Simulation summary

ZrPtGa (#190), cell and coordinates from the r²SCAN meta-GGA / HSE06 / G/A (ballistic) across (0001): 0.258 ×10¹⁵ S/m² / G/A (ballistic) across (101̄0): 0.111 ×10¹⁵ S/m² / G/A (ballistic) across (112̄0): 0.114 ×10¹⁵ S/m² / G/A (ballistic) across (101̄1): 0.187 ×10¹⁵ S/m²